When lead disulfide (10-14) [#166] is calculated with r2SCAN+rVV10, the E_surf is 0.5 J/m^2.